{"compound": "CoCp2 adsorbed on bare α-quartz SiO2(0001), closed by siloxane bridges", "system": "associative (non-dissociative) adsorption at 0.70 nm⁻²", "method": "r²SCAN+rVV10", "slab deformation energy [eV]": 0.00, "adsorbate distortion energy [eV]": 0.01, "interaction energy of the deformed adsorbate and surface [eV]": -0.44, "adsorption energy contribution from nonlocal vdW correlation [eV]": -0.33}
{"compound": "NH₂ adsorbed on H-terminated Si(100)-(2×1) with one H per dimer atom", "system": "associative (non-dissociative) adsorption at 0.85 nm⁻²", "method": "r²SCAN+rVV10", "remark": "at best metastable, as a reacted form is lower in r2SCAN+rVV10; a bond of the surface opens", "slab deformation energy [eV]": 2.35, "adsorbate distortion energy [eV]": 0.04, "interaction energy of the deformed adsorbate and surface [eV]": -4.08, "adsorption energy contribution from nonlocal vdW correlation [eV]": -0.12, "change in zero-point vibrational energy on adsorption [eV]": 0.17, "highest harmonic wavenumber of the adsorbate [cm^-1]": 3622}
{"compound": "SiBr₄ adsorbed on the bare (111) facet of Ir", "system": "associative (non-dissociative) adsorption at 0.98 nm⁻²", "method": "r²SCAN+rVV10", "remark": "at best metastable, as a reacted form is lower in r2SCAN+rVV10", "slab deformation energy [eV]": 0.19, "adsorbate distortion energy [eV]": 3.42, "interaction energy of the deformed adsorbate and surface [eV]": -5.64, "adsorption energy contribution from nonlocal vdW correlation [eV]": -0.85, "change in zero-point vibrational energy on adsorption [eV]": -0.01, "highest harmonic wavenumber of the adsorbate [cm^-1]": 437}
{"compound": "AlCl3 adsorbed on GaN(0001), with H on three in four of the top Ga atoms", "system": "coverage 0.95 per nm², intact", "method": "r²SCAN+rVV10", "remark": "partly dissociated, with a bond stretched by over 18%; the slab has an unscreened polarization field; a bond of the surface opens", "slab deformation energy [eV]": 1.43, "adsorbate distortion energy [eV]": 2.26, "interaction energy of the deformed adsorbate and surface [eV]": -6.04, "adsorption energy contribution from nonlocal vdW correlation [eV]": -0.45, "change in zero-point vibrational energy on adsorption [eV]": 0.03, "highest harmonic wavenumber of the adsorbate [cm^-1]": 565}
{"compound": "W(CO)₆ on fluorinated m-HfO₂(1̄11), surface F density 18.3 × 10¹⁴ cm⁻²", "system": "associative (non-dissociative) adsorption at 0.76 nm⁻²", "method": "r²SCAN+rVV10", "remark": "the surface is metastable, as it has a lower form; a bond of the surface opens", "slab deformation energy [eV]": 0.34, "adsorbate distortion energy [eV]": 0.08, "interaction energy of the deformed adsorbate and surface [eV]": -1.14, "adsorption energy contribution from nonlocal vdW correlation [eV]": -0.48}
{"compound": "BCl₃ on dimer-reconstructed diamond(100) (2×1) with a single H on each dimer atom", "system": "associative (non-dissociative) adsorption at 0.99 nm⁻²", "method": "r²SCAN+rVV10", "slab deformation energy [eV]": 0.00, "adsorbate distortion energy [eV]": 0.00, "interaction energy of the deformed adsorbate and surface [eV]": -0.33, "adsorption energy contribution from nonlocal vdW correlation [eV]": -0.26, "change in zero-point vibrational energy on adsorption [eV]": 0.01, "highest harmonic wavenumber of the adsorbate [cm^-1]": 946}
{"compound": "octafluorocyclobutane adsorbed on amorphous Al2O3 with 7.2 OH per nm²", "system": "coverage 0.90 per nm², intact", "method": "r²SCAN+rVV10", "remark": "one small patch, and a learned potential made the glass; the surface is metastable, as it has a lower form; a bond of the surface opens", "slab deformation energy [eV]": 0.02, "adsorbate distortion energy [eV]": 0.03, "interaction energy of the deformed adsorbate and surface [eV]": -0.81, "adsorption energy contribution from nonlocal vdW correlation [eV]": -0.39}
{"compound": "Mo(C6H6)2 adsorbed on amorphous Si2N2O with 1.7 NH2, 3.4 OH and 3.4 NH per nm²", "system": "coverage 0.85 per nm², intact", "method": "r²SCAN+rVV10", "remark": "one small patch, and a learned potential made the glass; the surface is metastable, as it has a lower form", "slab deformation energy [eV]": 0.16, "adsorbate distortion energy [eV]": 0.04, "interaction energy of the deformed adsorbate and surface [eV]": -1.02, "adsorption energy contribution from nonlocal vdW correlation [eV]": -0.56}
{"compound": "NMe3 adsorbed on bare Ru(0001)", "system": "associative (non-dissociative) adsorption at 0.99 nm⁻²", "method": "r²SCAN+rVV10", "slab deformation energy [eV]": 0.08, "adsorbate distortion energy [eV]": 0.06, "interaction energy of the deformed adsorbate and surface [eV]": -1.68, "adsorption energy contribution from nonlocal vdW correlation [eV]": -0.52}
{"compound": "PhSH adsorbed on TiN(111), with a full layer of O in the places of the next N, and H on one O in three", "system": "coverage 1.08 per nm², intact", "method": "r²SCAN+rVV10", "remark": "an idealized termination", "slab deformation energy [eV]": 0.03, "adsorbate distortion energy [eV]": 0.04, "interaction energy of the deformed adsorbate and surface [eV]": -0.93, "adsorption energy contribution from nonlocal vdW correlation [eV]": -0.46}
{"compound": "Ta(NtBu)(NEt2)3 adsorbed on bare C54-TiSi2(001)", "system": "associative (non-dissociative) adsorption at 0.64 nm⁻²", "method": "r²SCAN+rVV10", "remark": "partly dissociated, with a bond stretched by over 18%; the thin slab distorts; the surface is metastable, as it has a lower form; at best metastable, as a reacted form is lower in r2SCAN+rVV10; a bond of the surface opens", "slab deformation energy [eV]": 0.94, "adsorbate distortion energy [eV]": 4.40, "interaction energy of the deformed adsorbate and surface [eV]": -7.87, "adsorption energy contribution from nonlocal vdW correlation [eV]": -1.48}
{"compound": "HNMe2 adsorbed on β-Si3N4(0001) with 6.0 NH2 and 6.0 NH per nm²", "system": "associative (non-dissociative) adsorption at 0.67 nm⁻²", "method": "r²SCAN+rVV10", "slab deformation energy [eV]": 0.12, "adsorbate distortion energy [eV]": 0.00, "interaction energy of the deformed adsorbate and surface [eV]": -0.53, "adsorption energy contribution from nonlocal vdW correlation [eV]": -0.20}
{"compound": "AlCl₃ on rutile GeO₂(110) with a fluorinated surface of 5.6 terminal and 5.6 bridging F per nm²", "system": "associative (non-dissociative) adsorption at 0.93 nm⁻²", "method": "r²SCAN+rVV10", "remark": "the gap nearly closes, so it's sensitive to the cell and method; at best metastable, as a reacted form is lower in r2SCAN+rVV10", "slab deformation energy [eV]": 0.19, "adsorbate distortion energy [eV]": 0.28, "interaction energy of the deformed adsorbate and surface [eV]": -1.45, "adsorption energy contribution from nonlocal vdW correlation [eV]": -0.33, "change in zero-point vibrational energy on adsorption [eV]": 0.02, "highest harmonic wavenumber of the adsorbate [cm^-1]": 567}
{"compound": "NH₃ on Mo(110) precovered with 0.5 ML O in threefold hollow sites, (2×1) cell", "system": "associative (non-dissociative) adsorption at 0.89 nm⁻²", "method": "r²SCAN+rVV10", "slab deformation energy [eV]": 0.21, "adsorbate distortion energy [eV]": 0.01, "interaction energy of the deformed adsorbate and surface [eV]": -1.41, "adsorption energy contribution from nonlocal vdW correlation [eV]": -0.19, "change in zero-point vibrational energy on adsorption [eV]": 0.12, "highest harmonic wavenumber of the adsorbate [cm^-1]": 3541}
{"compound": "HF adsorbed on fluorinated monoclinic ZrO2(-111), with 18.0 F per nm²", "system": "coverage 0.75 per nm², intact", "method": "r²SCAN+rVV10", "remark": "the surface is metastable, as it has a lower form", "slab deformation energy [eV]": 0.45, "adsorbate distortion energy [eV]": 0.13, "interaction energy of the deformed adsorbate and surface [eV]": -1.36, "adsorption energy contribution from nonlocal vdW correlation [eV]": -0.14, "change in zero-point vibrational energy on adsorption [eV]": 0.08, "highest harmonic wavenumber of the adsorbate [cm^-1]": 2690}
{"compound": "RuCp2 adsorbed on Co(0001), with a full layer of H in fcc hollows", "system": "coverage 1.19 per nm², intact", "method": "r²SCAN+rVV10", "slab deformation energy [eV]": 0.00, "adsorbate distortion energy [eV]": 0.00, "interaction energy of the deformed adsorbate and surface [eV]": -0.55, "adsorption energy contribution from nonlocal vdW correlation [eV]": -0.48}